At the HSE06 level, TiV2O4 [Fd-3m, no. 227] shows a ΔHf of -2.85 eV/atom.
At the r2SCANh level, Mg4Zn12Se15S [Cm, no. 8] shows a ΔHf of -1.05 eV/atom.
At the r²SCAN level, InGa11Si36C36N12 [Cm, no. 8] shows a ΔHf of -0.38 eV/atom.
According to r²SCAN, Cr3IrN [Pm-3m, no. 221] has a ΔHf of -0.36 eV/atom.